Computed values

PtMo2S6 [P-3m1, trigonal] by PBEsol+DMFT => max. long-lived d moment (PM state) 0.136 Bohr magnetons, maximum instantaneous local moment of a d shell 1.809 Bohr magnetons, QP mass enhancement 1.145
CoTiZrSi2 [I-4m2, tetragonal] by PBEsol+DMFT => max. long-lived d moment (PM state) 0.429 Bohr magnetons, maximum instantaneous local moment of a d shell 1.649 Bohr magnetons, QP mass enhancement 1.380
V5Te2 [I4/mmm, tetragonal], in the unit cell of V5Se2 by PBEsol+DMFT => max. long-lived d moment (PM state) 0.259 Bohr magnetons, maximum instantaneous local moment of a d shell 1.904 Bohr magnetons, QP mass enhancement 1.273
Pt4CoFe3 [P4/mmm, tetragonal] by PBEsol+DMFT => max. long-lived d moment (PM state) 2.548 Bohr magnetons, maximum instantaneous local moment of a d shell 2.799 Bohr magnetons
RhNiCsCl6 [P-31m, trigonal], [11-20]–[1-100] shear strain: +1.5% by PBEsol+DMFT => max. long-lived d moment (PM state) 1.822 Bohr magnetons, maximum instantaneous local moment of a d shell 1.867 Bohr magnetons
C14H24N2NiO15P4 [C2/c, monoclinic] by PBEsol+DMFT => max. long-lived d moment (PM state) 1.844 Bohr magnetons, maximum instantaneous local moment of a d shell 1.889 Bohr magnetons
L12 Ni3Pt, +3% [110] uniaxial strain, lateral dimensions fixed by PBEsol+DMFT => max. long-lived d moment (PM state) 0.344 Bohr magnetons, maximum instantaneous local moment of a d shell 1.058 Bohr magnetons, QP mass enhancement 2.048
V5S4 [I4/m, tetragonal], uniaxial strain ε = +0.5% along [001] by PBEsol+DMFT => max. long-lived d moment (PM state) 0.249 Bohr magnetons, maximum instantaneous local moment of a d shell 1.860 Bohr magnetons, QP mass enhancement 1.320
TaNbGe [I4/mmm, tetragonal] by PBEsol+DMFT => max. long-lived d moment (PM state) 0.100 Bohr magnetons, maximum instantaneous local moment of a d shell 1.742 Bohr magnetons, QP mass enhancement 1.090
Sn2MoSSe5 [P3m1, trigonal] by PBEsol+DMFT => max. long-lived d moment (PM state) 0.926 Bohr magnetons, maximum instantaneous local moment of a d shell 2.074 Bohr magnetons, QP mass enhancement 1.803
TiTa2SnC4 [R3m] by PBEsol+DMFT => max. long-lived d moment (PM state) 0.039 Bohr magnetons, maximum instantaneous local moment of a d shell 1.481 Bohr magnetons, QP mass enhancement 1.018
Co4IrTi [F-43m, cubic], uniaxial strain ε = +2.4% along [001] by PBEsol+DMFT => max. long-lived d moment (PM state) 0.620 Bohr magnetons, maximum instantaneous local moment of a d shell 1.604 Bohr magnetons, QP mass enhancement 1.825
B2 rhodium aluminide, (110)-plane biaxial strain: -2% by PBEsol+DMFT => max. long-lived d moment (PM state) 0.063 Bohr magnetons, maximum instantaneous local moment of a d shell 1.113 Bohr magnetons, QP mass enhancement 1.066
TiAgScSe4 [Imma, orthorhombic] by PBEsol+DMFT => max. long-lived d moment (PM state) 0.060 Bohr magnetons, maximum instantaneous local moment of a d shell 1.445 Bohr magnetons
IrRuO4 [Pmn21, orthorhombic], (001)-plane biaxial strain: +1.2% by PBEsol+DMFT => max. long-lived d moment (PM state) 0.374 Bohr magnetons, maximum instantaneous local moment of a d shell 1.525 Bohr magnetons, QP mass enhancement 1.219
Ta4FeCu3 [Pmmm] by PBEsol+DMFT => max. long-lived d moment (PM state) 0.873 Bohr magnetons, maximum instantaneous local moment of a d shell 1.884 Bohr magnetons, QP mass enhancement 1.536